Calculations on an H atom (neighbours Zn at 1.66 Å (which has 3 O), Zn at 1.73 Å (3 O); nearest O at 2.49 and 2.51 Å) at interstitial H (charge -1; as H on metal; nearest metals Zn at 1.7 Å, Zn at 1.7 Å, Ga at 2.2 Å, In at 2.8 Å and In at 3.0 Å) in amorphous form of InGaZnO$_{4}$ with r2SCAN (remark: such values missed their lab check, which had only other elements; a learned potential made the glass; usually not the lowest form at this charge) yield a ²H NMR quadrupolar coupling parameter C_Q of 0.054 MHz and an EFG tensor asymmetry of 0.25.